1. Au6Cu5 [Immm]: SG4 (remark: doubtful: it includes the strain energy of another functional's geometry) E$_{form}$ 0.00 eV per atom
2. Ag3Cu3Sn2 [Pmmm]: rev-vdW-DF2 (remark: doubtful: it includes the strain energy of another functional's geometry) E$_{form}$ 0.08 eV per atom
3. CBr$_{2}$Se$_{4}$ [Pna2$_{1}$, orthorhombic]: rMS-RPBEl (remark: doubtful: it includes the strain energy of another functional's geometry) E$_{form}$ 0.23 eV per atom
4. PdNiSi [P4/nmm, tetragonal]: SevenNet-l3i5 (machine-learned potential) E$_{form}$ -0.65 eV per atom
5. MgSiO$_{3}$ post-perovskite [Cmcm, orthorhombic]: WC (remark: doubtful: it includes the strain energy of another functional's geometry) E$_{form}$ -2.77 eV per atom [measured: MgSiO3 (enstatite, Pbca): formation enthalpy -1545.6 kJ/mol (298.15 K)]
6. Ni$_{2}$AgCu$_{2}$Al$_{5}$ [C2/m, monoclinic]: DFT (PBEsol) E$_{form}$ -0.37 eV per atom
7. Hf2MnAu9 [P4/mmm]: DFT (r2SCAN) E$_{form}$ -0.21 eV per atom
8. MgIr2Al2 [Pmmn]: DFT (PBEsol) E$_{form}$ -0.57 eV per atom
9. PdCu$_{4}$Ag [F$\bar{4}$3m, cubic]: DFT (PBEsol) E$_{form}$ 0.01 eV per atom
10. HfTa$_{2}$N [Cmc2$_{1}$, orthorhombic]: DFT (PBEsol) E$_{form}$ -0.83 eV per atom
11. AlFeNi2C [P4/mmm]: PET-OMat-S (machine-learned potential) E$_{form}$ -0.22 eV per atom
12. Y$_{3}$Au$_{2}$Cd$_{3}$ [P$\bar{6}$2m, hexagonal]: SG4 E$_{form}$ -0.59 eV per atom
13. RuO2 [P42/mnm]: DFT (PBEsol) E$_{form}$ -1.16 eV per atom [measured: formation enthalpy -305 kJ/mol]
14. ScAuTe$_{2}$ [R$\bar{3}$m, rhombohedral]: hybrid DFT (HSE06) (remark: doubtful: it includes the strain energy of another functional's geometry) E$_{form}$ -0.71 eV per atom
15. CaIr2Sn7 [I4/mmm]: rev-vdW-DF2 (remark: doubtful: it includes the strain energy of another functional's geometry) E$_{form}$ -0.12 eV per atom
16. EuNi$_{2}$In$_{2}$ [C2/m, monoclinic]: DFT (PBEsol) E$_{form}$ -0.33 eV per atom
17. CaGaF$_{5}$ [C2/m, monoclinic]: DFT (PBEsol) (remark: doubtful: it relaxed to a cell whose proportions differ from the given one's by over 8%) E$_{form}$ -3.20 eV per atom
18. SrLiBi [P$\bar{6}$m2, hexagonal]: WC E$_{form}$ -0.78 eV per atom
19. HgInSbSe [R3m, rhombohedral]: rMS-RPBEl E$_{form}$ -0.17 eV per atom
20. c-TiS$_{2}$: LAK (remark: doubtful: it includes the strain energy of another functional's geometry) E$_{form}$ -1.49 eV per atom [measured: TiS2 (α, P-3m1): formation enthalpy -97.3 kcal/mol (298 K)]
21. Nb$_{3}$CoNi$_{2}$Si$_{3}$ [P3m1, trigonal]: MS-B86bl (remark: doubtful: it includes the strain energy of another functional's geometry) E$_{form}$ -0.12 eV per atom
22. Pt$_{5}$O$_{8}$ [F$\bar{4}$3m, cubic]: DFT (PBEsol) E$_{form}$ -0.22 eV per atom
23. TaCo3 [Pmmn]: hybrid DFT (HSE06) E$_{form}$ -0.10 eV per atom
24. CuAsS2 [R3m]: DFT (PBEsol) E$_{form}$ -0.06 eV per atom